1. clean AlN(10-10) slab, F atom (bonded to 2 Al of the surface) of reacted F2 (split into 2 × F (on Al)), coverage 1.08 per nm²: HSE06 ΔSCF on r2SCAN+rVV10 geometries (remark: not checked against measurements; other products may be lower) core-level F 1s binding-energy shift (relative to F bonded to F in gaseous F2) -5.20 eV
2. GaN(10-10) with one F on each top Ga and one H on each top N, recoil ejection of GaF from the surface, kick along the outward normal to the group GaF as a whole, which has 3 Ga-N bonds to the surface and whose Ga lies 1.60 Å below the highest atom, 0.99 nm² cell at 0 K, one trajectory after a recoil of 11.17 eV: r2SCAN molecular dynamics force pulling the GaF back (at 11.8 fs) 4.46 eV/Å, force pulling the GaF back (at 22.3 fs) 5.28 eV/Å, force pulling the GaF back (at 35.8 fs) 5.10 eV/Å, force pulling the GaF back (at 53.8 fs) 3.58 eV/Å, force pulling the GaF back (at 77.8 fs) 2.28 eV/Å, force pulling the GaF back (at 115.3 fs) 0.08 eV/Å